WC predicts that Sr2Ga2Bi intermetallic (Cmmm) ((001) plane strained biaxially by +3%) has an average DOS within approximately ±0.2 eV of the Fermi level of 0.619 states/eV per atom.
SevenNet-l3i5 (machine-learned potential) predicts that Fe5IrSi2 (iron iridium silicide) (P-4m2) has a Hill shear modulus of 56.12 GPa, a Hill-averaged Young's modulus of 157.7 GPa, a second-order elastic constant C11 of 420.1 GPa, a second-order elastic constant C12 of 163.9 GPa, a second-order elastic constant C13 of 251.6 GPa and a second-order elastic constant C33 of 307.1 GPa.